DD-PBE0 on HSE06 geometries predicts that a defect pair of an arsenic substitutional on nitrogen and a lithium substitutional on gallium in wurtzite GaN (charge +1, spin 1/2, about C1 symmetry, nucleus: As with 1 N at 2.01 Å, 1 Li at 2.32 Å and 2 Ga at 2.41 to 2.46 Å, part of the defect and with the most spin) (remark: a lower, rearranged state exists) has a C_Q(⁷⁵As) of -236 MHz and a Voronoi spin population of the atom of 0.390 electrons.

r2SCAN on HSE06 geometries predicts that a defect pair of an arsenic substitutional on silicon and a boron substitutional on carbon in 4H-CSi (4H polytype, charge +1, spin 1/2, on the quasi-cubic site of C and the quasi-cubic site of Si, about C1 symmetry, nucleus: As with 3 C at 1.93 Å and 1 B at 1.94 Å, part of the defect, 1.94 Å from the atom with the most spin) (remark: probably depends on the cell's size) has a C_Q(⁷⁵As) of -105 MHz and a Voronoi spin population of the atom of -0.002 electrons.

DD-PBE0 on HSE06 geometries gives a defect pair of a tin substitutional on gallium and a gallium vacancy defect in zinc-blende AsGa (charge 0, spin 1, about Cs symmetry, nucleus: As with 4 Ga at 2.45 to 2.48 Å, 6.84 Å from the atom with the most spin, mean of 2 alike) (remark: probably depends on the cell's size) a C_Q(⁷⁵As) of 12.8 MHz and a Voronoi spin population of the atom of 0.043 electrons.